We ran HSE on Si substituting for Ga in V2GaC [P63/mmc] (1 in 8) and found that its substitutional energy is -0.05 eV. We ran GGA-PBEsol on TiAu2Al(110) surface [Fm-3m] (4.5 Å thick film) and found that its specific surface energy is 1.38 J/m². When a neutral S-on-Ni antisite in NiAgS4 [P2/c] (24-atom cell, from the pure elements) is calculated with r²SCAN, the ΔEf is 1.92 eV. When Y2SnN(11-20) surface [R-3m] (5.2 Å thick film) is calculated with DFT-LDA, the density of states within about 0.2 eV of the Fermi energy is 0.954 states/eV per atom.